MACE-MPA-0 (machine-learned potential) gives SrZn4Ge3 (P4/mmm) an incompressibility of 55 GPa.

PET-OMat-S (machine-learned potential) gives MgMnTeO$_{6}$ (#149) (remark: not the ground state) an incompressibility of 117 GPa.